bare TiSi2 (001) substrate (C54 phase), C atom (in C3H9Pt; bonded to 3 H and Pt) of reacted Pt(MeCp)Me3 (split into C3H9Pt (on Si and Ti) and C6H7 (on Ti)), coverage 0.64 per nm² / RPBE ΔSCF on r²SCAN+rVV10 geometries (remark: its lab check passed, but had no case like this; the thin slab distorts; the surface is metastable, as it has a lower form; other products may be lower) / Fermi-referenced C 1s XPS binding energy calibrated to a single measured peak 283.79 eV
scission by HF(aq) with HCl(aq) of the Si–N bond in the Si(OH)3-NH2 cluster model of SiN_x, 3 further explicit waters, etchant at 1 mol/L, its parts already together, associative path / ωB97M-V/SMD//B3LYP-D4 (remark: this method missed its lab check; ωB97M-V's Si-N barriers are far below those from measured etch rates) / maximum Gibbs energy rise from the reactants or any on- or off-path minimum to a later transition state at 25 °C 18.6 kJ mol⁻¹ / log₁₀(k_TST/s⁻¹) per bond (25 °C, [preassociated etchant] = 1 M) 9.5
β-silicon nitride, B substitutional on Si, charge 0, spin 1/2, about Cs symmetry, nucleus: Si with 4 N at 1.72 to 1.81 Å, 1.81 Å from the atom with the most spin, mean of 2 alike / PBEsol on HSE06 geometries / Voronoi spin population of the atom 0.002 electrons
HfO2 with an amorphous structure, one He atom, at one cell's bottleneck, in a ring of 4 Hf and 4 O atoms, centred 1.89 Å from the nearest atom of the undisturbed glass, closest contact He to O 2.09 Å, at the transition state / r²SCAN+rVV10 (remark: a learned potential made the glass; the top is approximate, as no saddle converged) / net charge on the He atom by Bader partitioning -0.05 e / maximum host-atom displacement 0.22 Å / E_strain (glass) 0.24 eV
clean Si(001)-2×1, with its top layer of Ge, neutral Ga atom on Si's site, 2.36 nm² cell / r²SCAN+rVV10 (remark: this method missed its lab check; may include the trapping of the dopant's carrier) / E_seg, 9th → 2nd layer (negative if favorable) -0.45 eV / segregation energy from layer 9 to layer 3 (between dimer rows), negative if favorable -0.20 eV / ΔE(9→3) under a dimer row, negative when favorable -0.46 eV / E_seg(9→4), inter-row site, negative = favourable -0.15 eV / energy change on moving the atom from the ninth to the fourth layer, beneath a dimer row -0.15 eV / sixth-layer segregation energy, referenced to the ninth layer, negative if favourable -0.04 eV
α-cristobalite SiO2(101) surface with 2.4 trimethylsiloxy groups/nm² and 2.4 OH/nm², etch step (*O)Si(CH3)3 + COF2(g) → (*O)SiF(CH3)2 + CH3(COF)(g) (COF2 replacing CH3), 1.63 nm² cell / RPBE//r²SCAN+rVV10 (remark: not checked against measurements; a better way to the gas may need less) / desorption energy of the gaseous reaction product -0.14 eV
bare Ru(0001), reaction RuO4 → RuO4* (between the inhibitors) at a full inhibitor layer of hexafluoroacetylacetone (enol) (bound by Hhfac → C5HO2F6* + ½ H2; 2.5 per nm²), 1.57 nm² cell / optB88-vdW//r²SCAN+rVV10 (remark: not checked against measurements) / reaction energy to the adsorbed products, relative to the separated reactants -2.79 eV
O vacancy decorated with 2 H atoms near the amorphous Al2O3/amorphous In3GaZn2O8 interface, 6.7 Å into the amorphous In3GaZn2O8 from interface 2 / DFT-r2SCAN (remark: one site in one model; the defect moves or rebonds away from this site; a lower structure may be missing; the passivant doesn't stay bonded at the defect; an unsure charge correction; not checked against measurements) / binding energy of 2 H relative to free atoms (positive = bound), with the Fermi level at the valence band maximum of amorphous In3GaZn2O8 8.10 eV / total binding energy with respect to 2 isolated H atoms (positive = stable), Fermi level at the middle of the a-In3GaZn2O8 band gap 6.92 eV / total binding energy with respect to 2 isolated H atoms (positive = stable), Fermi level at the a-In3GaZn2O8 conduction band edge 5.73 eV
polar orthorhombic (Pca21) Hf0.5Zr0.5O2 with Y on 6.25% of the cation sites and compensating vacancies on 1.56% of the O sites, clamped to the polar phase's (001) plane at +1% biaxial strain, in its own lowest orientation, one quasi-random Hf15Zr15Y2O63 cell / r²SCAN+rVV10 (remark: not checked against measurements) / energy difference from the polar Pca2_1 film, E − E_film(Pca2_1) -5.5 meV per formula unit
amorphous Al2O3 with 7.2 OH per nm², reaction C4H12NOSi* + H* → C4H13NOSi at a full inhibitor layer of bis(dimethylamino)dimethylsilane (bound by SiMe2(NMe2)2 + H* → SiC4H12N* + C2H7N; 1.8 per nm²), 1.11 nm² cell / optB88-vdW//r²SCAN+rVV10 (remark: r2SCAN+rVV10 missed its lab check on layers' densities and losses; one patch of a glass that a learned potential made; the slab has a lower form) / E_a 0.40 eV / ΔE_rxn to the adsorbed products 0.30 eV / reaction energy ΔE, products fully separated 1.81 eV / reaction energy for desorption of the gaseous product 1.51 eV
a-WO3 surface (4.1 OH nm⁻²) representing the native oxide of tungsten, reaction [C2H3O2]* + HfCl4 → Cl* + [C2H3O2]HfCl3 at a full inhibitor layer of acetic acid (bound by AcOH + OH* → C2H3O2* + H2O; 3.4 per nm²), 1.46 nm² cell, gas at 10 Pa / transition-state theory on HSE06-D3(BJ)//r²SCAN+rVV10 (remark: not checked against measurements; an unconfirmed saddle; one patch of a glass that a learned potential made; with estimated vibrations) / log10 k_fwd (k_fwd in s⁻¹, adsorbed reactant) at 250 °C -8.6
reaction Ta(N(CH3)2)4N* → Ta(N(CH3)2)3N* + N(CH3)2* on N-terminated ε-TaN(10-11) / rev-vdW-DF2 (remark: this method puts whole depositions too far uphill) / energy of reaction with all species adsorbed separately -1.79 eV
rhombohedrally stacked 8-layer WSe2 with the layer sequence AbA BcB CaC AbA BcB CaC AbA BcB, sites lettered from the bottom, anions in capitals / DFT (LDA) (remark: not checked against measurements) / perpendicular separation of neighbouring atomic planes across the gap between layers 7 and 8 from the bottom 3.081 Å
glassy In2O3, hydroxyl's O at interstitial H (charge +1) / r²SCAN with half a core hole (remark: such values missed their lab check; a learned potential made the glass; some sites aren't minima in HSE06; some sites include a lasting rearrangement of the glass) / site-averaged O K-edge XANES onset energy (16 sites, 0.25 Mb cross-section criterion, 1 eV broadening, energy scale aligned with the measured ZnO peak) 533.15 eV / minimum O K-edge absorption onset over 16 sites (cross-section threshold 0.25 Mb, 1 eV broadening, calibrated to the measured ZnO peak) 532.44 eV / highest O K-edge XAS onset energy among 16 sites (at a cross section of 0.25 Mb, broadened by 1 eV, aligned to the experimental ZnO peak) 533.97 eV / 1σ scatter of the O K-edge XAS onset over 16 sites 0.43 eV / site-averaged O K-edge XANES onset energy (4 sites with 2 In nearest neighbors, 0.25 Mb cross-section criterion, 1 eV broadening, energy scale aligned with the measured ZnO peak) 532.72 eV / site-averaged O K-edge XANES onset energy (11 sites with 3 In nearest neighbors, 0.25 Mb cross-section criterion, 1 eV broadening, energy scale aligned with the measured ZnO peak) 533.29 eV
a-InGaZnO4 (cooling rate 270 K/ps), O atom (of a hydroxyl; neighbours Ga at 1.95 Å (which has 4 O), In at 2.29 Å (6 O); H at 0.974 Å; 0.97 Å from the defect) at interstitial H (charge -1; as a hydroxyl; nearest metals Ga at 2.4 Å, In at 2.5 Å, Zn at 2.6 Å, In at 2.7 Å and Zn at 2.7 Å) / r²SCAN ΔSCF (remark: a learned potential made the glass; it may ionize in a larger cell; metals trap two of the electrons, and in HSE06 such forms are almost never as stable as charge +1; includes a lasting rearrangement of the glass; without the cell's charged background, about 0.2 eV higher per unit of positive charge) / ΔE_B(O 1s) with respect to the pristine-film O average 1.47 eV
single C-for-Al substitution in the terminating Al plane of Al3Ti(110), C relaxes off the site / r²SCAN+rVV10 on rescaled rev-vdW-DF2 geometries (remark: the same calculation in rev-vdW-DF2 missed its lab check on pure metals) / ΔE for host + CH4(g) → host with C in place of one Al + 2 H2(g) + Al(s) 3.25 eV / E_seg (vs. equivalent site 5.4 Å deep, negative when this site is preferred) -0.50 eV
gaseous Zr(NEt2)2, name: bis(diethylamido)zirconium / binary-encounter-Bethe (BEB) theory on Hartree-Fock orbitals with an ωB97M-V threshold (remark: not checked against measurements; its ionization threshold is unsure; Hartree-Fock's electronic state may differ from DFT's; a ground state's spin is unsure; spin-contaminated) / maximum total electron-impact ionization cross section 31.2 Å² / E(σ_max) for electron-impact ionization 72 eV
gas-phase electron-impact dissociative ionization RuOI + e⁻ → O⁺ + RuI + 2e⁻ / r²SCAN-D4//ωB97X-D3(BJ) (remark: not checked against measurements; a ground state's spin is unsure) / 0 K thermochemical limit for the reaction 18.90 eV
gaseous IrO(acac), acac: acetylacetonate / ωB97X-D3(BJ) / μ 6.42 D
oxygen vacancy with incorporated nitrogen near the interface between amorphous HfO2 and the amorphous InGaZn4O7 beneath it, 0.9 Å into the amorphous InGaZn4O7 from interface 2 / HISS (remark: one site in one model; a nearby site is lower; a lower state of another sort isn't counted; a lower structure may be missing; includes a wider rearrangement of the stack; not checked against measurements) / energy gain on capture of a free N atom (positive if bound) without change of the charge state +2 5.16 eV / binding energy E_b referenced to an isolated N atom, positive for a bound state, for the Fermi level at the valence band maximum of amorphous InGaZn4O7 10.64 eV / binding energy of N relative to a free N atom (positive if bound), Fermi level at midgap of amorphous InGaZn4O7 7.25 eV
AlN(10-10), outermost Al atoms each bonded to one NH2, outermost N atoms each bonded to one H, reaction N-AlCl2* + NH3 → N-AlCl(NH2)* + HCl (co-reactant's ligand exchange; following N-H* + AlCl3 → N-AlCl2* + HCl; the grafted Al is bonded to one N and two NH2 of the surface), 0.93 nm² cell / transition-state theory on rev-vdW-DF2//r²SCAN+rVV10 (remark: r2SCAN+rVV10 missed its lab check on barriers; a higher saddle may lie on the way; the products lie above the transition state) / log10 of the rate coefficient in s⁻¹ for crossing the barrier out of the adsorbed state at 300 °C 4.6 / log10 of the rate coefficient in s⁻¹ for crossing the barrier out of the adsorbed state at 400 °C 5.6
orthorhombic CuS2 (copper disulfide) in Pnnm, averaged over orientations, single crystal with fully diffuse surfaces / PBEsol + a Boltzmann size-effect model (remark: not checked against measurements; its bulk resistivity comes from a calculation that missed its lab check) / ρ(295 K) of a square wire, w = h = 5 nm 44.8 μΩ·cm / ρ(295 K) of a square wire, w = h = 10 nm 31.9 μΩ·cm / ρ(295 K) of a square wire, w = h = 20 nm 25.6 μΩ·cm / ρ(295 K) of a square wire, w = h = 50 nm 22.1 μΩ·cm
cubic Cu (copper) in Fm-3m, F-P complex formed by replacing two Cu atoms with one F and one P, 108-site supercell, 3.22 Å apart, on lattice sites 3.57 Å apart, sharing 4 host neighbours / RPBE on rescaled r²SCAN geometries (remark: the same calculation in r2SCAN missed its lab check on indium's pairs in Cu and Ag) / pair binding energy (positive when binding is favorable) 0.153 eV
free-standing Hf0.5Zr0.5O2 slab (parent phase: monoclinic P21/c, orientation: (111), cation layers: 5), Hf and Zr in alternate planes, with 4 H2O taken up on each face per 49 Å² cell / r²SCAN+rVV10 (remark: not checked against measurements; sensitive to the arrangement of H; the k-mesh can miss a band edge) / bulk-based electron affinity of the surface with the higher vacuum level 2.14 eV / E_vac − E_CBM(bulk) at the face with the lower vacuum level 2.03 eV